First-principles data

Compound & System & Functional & Remark & Result \\
\hline
amorphous In-Ga-Zn oxide (In:Ga:Zn = 2:1:2) & Zn atom (bonded to 4 O; 2.86 Å from the defect) at interstitial H (charge -1; as a hydroxyl; nearest metals Zn at 2.6 Å, In at 2.7 Å, In at 2.7 Å, Zn at 2.9 Å and In at 2.9 Å) & r²SCAN & such values missed their lab check; a learned potential made the glass; it may ionize in a larger cell; metals trap two of the electrons, and in HSE06 such forms are almost never as stable as charge +1 & ⁶⁷Zn NMR quadrupolar coupling parameter C_Q -22.7 MHz; electric field gradient asymmetry parameter 0.29 \\
F_O in amorphous In-Ga oxide (In:Ga = 1:2) & O site, originally CN = 3 with r(O–Ga) = 1.81, 1.86 Å and r(O–In) = 2.06 Å & r²SCAN & a learned potential made the glass; not checked against measurements; one site in one model & reaction energy for filling the oxygen vacancy with ½F₂ (charge state 0 → +1, Fermi level at the CBM, negative if favorable) -4.13 eV; reaction energy for filling the oxygen vacancy with ½F₂ (charge state +2 → +1, Fermi level at the CBM, negative if favorable) -4.71 eV \\
normal Ga-O bond near the interface of a-HfO₂ on a-InGa₃Zn₂O₈ & 2.2 Å into the amorphous InGa3Zn2O8 from interface 1, total charge 0, reaction: Ga-O + H2O → Ga-OH + H-O & HISS + transition-state theory with a kT/h prefactor & one path at one site in one model; an end point may not be fully relaxed; may include a change elsewhere in the stack; not checked against measurements & log10 of the zero-point-energy-corrected forward reaction frequency in Hz (s⁻¹) at 125 °C 6.0; log10 of the zero-point-energy-corrected forward reaction frequency in Hz (s⁻¹) at 400 °C 9.1; log10 of the ZPE-corrected reverse rate constant in s⁻¹ at 125 °C 7.6; log10 of the ZPE-corrected reverse rate constant in s⁻¹ at 400 °C 10.0 \\
the reaction SiOC(CH3)(CHC(CH3)(O))* → acac* + Si* on Ir(211) & acac: acetylacetonate & harmonic transition-state theory on optB88-vdW//rev-vdW-DF2 & the same calculation in rev-vdW-DF2 missed its lab check on barriers; a much lower path may exist; an earlier saddle may be higher; no saddle, and the path may rise further & decadic logarithm of the forward rate coefficient in s⁻¹ at 200 °C -0.4; decadic logarithm of the forward rate coefficient in s⁻¹ at 300 °C 2.1; decadic logarithm of the forward rate coefficient in s⁻¹ at 400 °C 3.7; log10 of the reverse rate constant in s⁻¹ at 300 °C, per site at unit coverages 2.6 \\
the gas-phase reaction SiH3(NiPr2) + H2O → SiH3(OH) + HNiPr2 & - & PBE0-D3(BJ) & - & modulus of the imaginary harmonic frequency of the transition structure 1053 1/cm; d_TS(O-H), breaking bond 1.260 angstrom; d_TS(Si-N), breaking bond 1.859 angstrom; N-H distance of the forming bond at the TS 1.228 angstrom; Si-O distance of the forming bond at the TS 2.131 angstrom \\
second intermediate in the aqueous cleavage of the B-N bond of B(OH)2-NHB(NH2)2 (a cluster model of boron nitride) by HF2⁻ & 3 further explicit waters, etchant at 1 mol/L, associative path; at this point: adduct & ωB97M-V/SMD//B3LYP-D4 & - & B–N(leaving group) Wiberg bond index 0.60; intrinsic atomic orbital (IAO) charge on the B center 0.92 e; IAO-derived partial atomic charge on the N being displaced -0.73 e; Wiberg bond order of the new B–F bond 0.64 \\
Mo(NtBu)2(NMe2)2 adsorbed on β-Si3N4(0001) with 6.0 F and 6.0 NH per nm² & molecular adsorption, coverage 0.67 nm⁻² & r2SCAN+rVV10 & - & minimum nonbonded H(ads)···F(surf) distance 2.38 angstrom \\
BI₃ adsorbed on the clean Cu(111) surface & molecular adsorption, coverage 1.14 nm⁻² & rev-vdW-DF2 & at best metastable, as a reacted form is lower in r2SCAN+rVV10 & length of the shortest adsorbate-to-surface B-Cu bond 2.19 angstrom \\
w-CoO(0001) with a bridging OH density of 5.7 × 10¹⁴ cm⁻² (Co native oxide model) & reaction Mo(CO)6 → Mo(CO)5* + CO, at a gas pressure of 10 Pa, in a 1.40 nm² simulation cell & transition-state theory on optB88-vdW//r2SCAN+rVV10 & r2SCAN+rVV10 missed its lab check on sticking probabilities; this method nearly closes the oxide's gap & log10(net TOF / s⁻¹) at 150 °C, without competing reactions -3.7; log10(net TOF / s⁻¹) at 250 °C, without competing reactions -3.2; log10(net TOF / s⁻¹) at 350 °C, without competing reactions -2.8; log10(net TOF / s⁻¹) at 450 °C, without competing reactions -2.5 \\
amorphous In-Ga-Zn-O (In:Ga:Zn = 1:3:2) & O atom (bonded to 2 Ga and 1 Zn; 3.85 Å from the defect) at interstitial H (charge +1; as a hydroxyl; nearest metals Zn at 2.4 Å, Ga at 2.4 Å, In at 2.7 Å, Zn at 3.1 Å and In at 3.1 Å) & r²SCAN & such values missed their lab check; a learned potential made the glass & C_Q(¹⁷O) 5.37 MHz; electric field gradient asymmetry parameter 0.55 \\
clean W(110) & reaction [C4H7O]* + Mo(NtBu)2(NMe2)2 → NMe2* + [C4H7O]Mo(NtBu)2(NMe2)* (Mo(NtBu)2(NMe2)2 = bis(tert-butylimido)bis(dimethylamido)molybdenum) at a full inhibitor layer of butanal (bound by butanal → C4H7O* + ½ H2; 4.0 per nm²), less one molecule per cell,, at a gas pressure of 10 Pa, in a 1.48 nm² simulation cell & transition-state theory on optB88-vdW//r2SCAN+rVV10 & not checked against measurements; an unconfirmed saddle; its electronic state is in doubt; with estimated vibrations & log10 of the forward rate constant from the adsorbed state (s⁻¹) at 250 °C -10.7 \\
gas-phase reaction cyclo[CH(CH2CH3)CH2CH2CH2CH2CH2] → cyclo[CH(CH2)CH2CH2CH2CH2CH2] + CH3 & - & ωB97M-V//PBE0-D3(BJ) & not checked against measurements & enthalpy of reaction at 298 K 374.0 kJ mol⁻¹ \\